Simulation summary

Interstitial Al in N2 Si1 Ti3 (P63/mmc) was studied in r²SCAN, where its insertion voltage V_ins (one Al atom added) equals -0.77 V, its lattice volume expansion due to a single aluminum interstitial equals 15.0 Å³ and its change in total magnetic moment of the cell on adding one Al atom equals 0.00 Bohr magnetons.